cubic AsGa, interstitial Ta, charge +2, 3 unpaired electrons
functional: PBEsol
Ta-Ga bond length (4 nearest Ga atoms): 2.67 Å
force constant k of the Ta–Ga stretch (4 nearest Ga atoms): 4.7 eV/Å²
Ta-As bond length (6 nearest As atoms): 2.83 Å
force constant k of the Ta–As stretch (6 nearest As atoms): 2.3 eV/Å²